First-principles data

Within HSE, a Nb-on-Hf substitution paired with a Si-on-Hf substitution (Nb_Hf–Si_Hf) in monoclinic HfO2 (P21/c, monoclinic) (net magnetization 1 μB (q = +2), 0 μB (q = +1)) (remark: the same atoms are lower as another defect; the host itself traps this carrier about as well) is found to have an E(1+/2+) - E_VBM of 0.48 eV and an E_CBM - E(1+/2+) of 5.24 eV.
A Ti-on-Si substitution paired with a C-site vacancy (Ti_Si–V_C) in 4H-SiC (energetically preferred configuration in each charge state) was studied in DD-r²SCAN (remark: the spin is unsure; not checked against measurements), where its E(0/1+) - E_VBM equals 1.50 eV, its shift per unit pressure of the (+1/0) defect level measured from the valence band edge, E_T − E_V equals -3 meV/GPa and its linear pressure coefficient of E_CBM − ε(+1/0) equals 6 meV/GPa.